DFT results

compound, system, functional, remark, result
β-Si3N4(0001) with a mixed termination of Si-H at 6.0 nm⁻² and NH at 6.0 nm⁻², "reaction Si-H* + MoCl5 → Si-Cl* + MoHCl4, slab cell with a surface area of 1.50 nm²", r²SCAN+rVV10, -, "Bader atomic charge of the Si atom taking part in the reaction, at the transition state 3.06 e; Bader atomic charge of the H atom taking part in the reaction, at the transition state -0.27 e; Bader atomic charge of the Mo atom taking part in the reaction, at the transition state 1.95 e; Bader atomic charge of the Cl atom taking part in the reaction, at the transition state -0.63 e"
amorphous HfO2 with 6.7 OH/nm², "reaction C6H15Si* + H2O → C6H16OSi + H* at a full inhibitor layer of butyl(dimethylamino)dimethylsilane (bound by SiMe2(nBu)(NMe2) + H* → SiC6H15* + C2H7N; 2.5 per nm²), slab cell with a surface area of 1.19 nm²", r²SCAN+rVV10, one patch of a glass that a learned potential made; the saddle may be that of another motion, "Bader atomic charge of the Si atom taking part in the reaction, at the transition state 3.04 e; Bader atomic charge of the H atom taking part in the reaction, at the transition state 0.59 e"
α-cristobalite SiO2(101) with 4.9 OCH3 per nm², "reaction MoOCl4 → MoOCl4* (with its Mo=O added across a bond of the surface's Si, which opens), 1.63 nm² cell", r²SCAN+rVV10, -, "Bader atomic charge of the Si atom taking part in the reaction, at the transition state 3.31 e; Bader atomic charge of the Mo atom taking part in the reaction, at the transition state 2.49 e"
bare W(110) surface, "reaction SiH3(NSi2H6) → SiH3* + NSi2H6* at a full inhibitor layer of aniline (bound by aniline → C6H6N* + ½ H2; 2.7 per nm²), slab cell with a surface area of 1.48 nm²", r²SCAN+rVV10, an unconfirmed saddle; other bonds change too, "Bader atomic charge of the Si atom taking part in the reaction, at the transition state 1.13 e; Bader atomic charge of the N atom taking part in the reaction, at the transition state -2.12 e"
"4H-SiC(0001), with one H on each top Si atom", "reaction Si-H* + MoF6 → Si-MoF5* + HF, 0.98 nm² cell", r²SCAN+rVV10, its electronic state is in doubt; on the hexagonally stacked one of this polytype's two terraces, "Bader atomic charge of the Si atom taking part in the reaction, at the transition state 2.15 e; Bader atomic charge of the H atom taking part in the reaction, at the transition state 0.58 e; Bader atomic charge of the Mo atom taking part in the reaction, at the transition state 2.83 e; Bader atomic charge of the F atom taking part in the reaction, at the transition state -0.70 e"